| crystal | system | functional | remark | Si solution energy E$_{sol}$ (α-cristobalite as source, monoclinic HfO$_2$ as by-product) [eV per Si] |
|---|---|---|---|---|
| t-Hf$_{0.5}$Zr$_{0.5}$O$_2$ (101) slab in vacuum (P42/nmc, 6 cation layers) | indexed on a 3.6 × 3.6 × 5.2 Å cell, Hf and Zr in alternate planes, with 2 H2O taken up on each face, doped with 1 Si for Hf per 45 Å² cell, dopants in the outermost cation layer at the face with the higher vacuum level before doping | r2SCAN on r2SCAN+rVV10 geometries | not checked against measurements | 0.453 |